Computed values

At the HSE level, the (1 0 0) face of Cu3Sn (I4/mmm) (slab thickness = 9.6 Å) shows an electron work function of 4.5 eV.